Computed values

We ran r2SCAN on an O atom (bonded to 1 In, 1 Ga and 1 Zn; 3.10 Å from the defect) at an O vacancy holding one H (charge +1; as H on metal; the missing O was bonded to 1 Ga and 2 Zn; nearest metals Zn at 1.8 Å, Zn at 2.6 Å, Ga at 3.5 Å, Zn at 3.6 Å and Zn at 3.6 Å) in amorphous InGaZnO4 (remark: not checked against measurements; a learned potential made the glass; includes a lasting rearrangement of the glass; without the cell's charged background, about 0.2 eV higher per unit of positive charge; with the core hole its sign may differ) and found that its ΔE_B(O 1s, initial state) with respect to the pristine-film O average is -0.01 eV and its defect-induced initial-state shift in the O 1s binding energy of the same atom is -0.03 eV. We ran r2SCAN on an O atom (bonded to 3 In and 1 Zn; 3.78 Å from the defect) at interstitial H (charge -1; as H on metal; nearest metals Zn at 1.8 Å, In at 1.9 Å, Ga at 2.7 Å, In at 3.2 Å and Ga at 3.2 Å) in amorphous 1:3:2 indium-gallium-zinc oxide (remark: not checked against measurements; a learned potential made the glass; usually not the lowest form at this charge; without the cell's charged background, about 0.2 eV higher per unit of positive charge; with the core hole its sign may differ) and found that its ΔE_B(O 1s, initial state) with respect to the pristine-film O average is -0.69 eV and its defect-induced initial-state shift in the O 1s binding energy of the same atom is -0.04 eV.